DFT results

[PBE0-D3(BJ) on r2SCAN+rVV10 geometries] amorphous phase of La2Si2O7, reaction Si-O + H2 → Si-H + H-O of one molecule with one Si-O bond, at one typical 1.63 Å bond of the attacked SiO4 unit, leaving O shared by 1 Si and 2 La, its other bonds at 103° and 134° to this one (remark: a learned potential made the glass): calculated supercell bandgap at the Γ point prior to insertion of the molecule = 6.68 eV, calculated band gap E_g of the simulation cell (Γ point, pre-reactive complex) = 6.69 eV, calculated band gap E_g of the simulation cell (Γ point, product) = 6.63 eV
[r2SCAN+rVV10] amorphous SiBCN with 8% H (modelled as Si28B24N54C8H10), reaction Si-C + CH3OH → Si-OCH3 + H-C of one molecule with one Si-C bond, at one 1.77 Å bond picked for a low product, with the attacked Si bonded to 2 N and 1 C, and the leaving C to 1 B and 2 Si at angles of 110° and 117° to the bond (remark: the glass is a bond-switching model; this glass's gap and easiest reactions may be those of defects): calculated supercell bandgap at the Γ point prior to insertion of the molecule = 2.67 eV